Li$_2$CaZrSe$_4$ [C2, no. 5] was studied in r2SCAN meta-GGA, where its density equals 4.25 g/cm³, its energy above competing phases equals 41 meV/atom and its cohesive energy equals 4.33 eV/atom.

CsTlWO$_4$ [P-1, no. 2] was studied in r2SCAN meta-GGA, where its density equals 6.84 g/cm³, its energy above competing phases equals 1 meV/atom and its cohesive energy equals 5.22 eV/atom.

Na$_4$Al$_3$BS$_8$ [C2, no. 5] was studied in r2SCAN+rVV10, where its density equals 2.23 g/cm³ and its cohesive energy equals 4.18 eV/atom.

Within DFT (PBEsol), AgCu$_2$S$_2$ [P-42$_1$m, no. 113] is found to have a density of 6.12 g/cm³ and a states at Fermi level of 0.93 per eV per atom.

Ba2CdSe3 [Pnma] was studied in r2SCAN+rVV10, where its density equals 5.56 g/cm³, its energy above competing phases equals -30 meV/atom and its cohesive energy equals 4.18 eV/atom.

Within DFT (PBE), Sc$_2$NF$_2$ [P-3m1, no. 164] is found to have a density of 3.47 g/cm³, an energy above competing phases of 8 meV/atom, a cohesive energy of 6.04 eV/atom and a states at Fermi level of 0.25 per eV per atom.

Y$_2$InTe$_6$ [I4/mmm, no. 139] was studied in vdW-DF-cx, where its density equals 6.36 g/cm³, its energy above competing phases equals 77 meV/atom and its states at Fermi level equals 0.18 per eV per atom.

Within r2SCAN meta-GGA, Cu3NbTeSe3 [R3m] is found to have a density of 5.69 g/cm³, an energy above competing phases of -1 meV/atom and a cohesive energy of 4.04 eV/atom.

Within r2SCAN+rVV10, ZnAlAsTe [R3m, no. 160] is found to have a density of 4.85 g/cm³ and a cohesive energy of 3.27 eV/atom.

Within r2SCAN+D3, Ba$_3$N [P6$_3$/mcm, no. 193] is found to have a density of 3.95 g/cm³, an energy above competing phases of -1 meV/atom and a states at Fermi level of 0.68 per eV per atom.

L12 NbZn$_3$ was studied in r2SCAN meta-GGA, where its density equals 8.08 g/cm³, its energy above competing phases equals -25 meV/atom, its cohesive energy equals 2.91 eV/atom and its states at Fermi level equals 0.32 per eV per atom.

Within r2SCAN meta-GGA, KBa$_2$Ta$_3$O$_{10}$ [Amm2, no. 38] is found to have a density of 6.92 g/cm³, an energy above competing phases of 28 meV/atom and a cohesive energy of 6.73 eV/atom.